DFT (PBEsol) run on D022 Ni3Al (remark: doubtful: the average over energy may be far from the value at the Fermi level itself, and can even change the other way) finished: density of states N(E) averaged over approximately EF ± 0.2 eV = 1.269 states/eV per atom
SevenNet-0 (machine-learned potential) run on KScBi2O6 in R3 finished: heat of formation = -1.8 eV atom⁻¹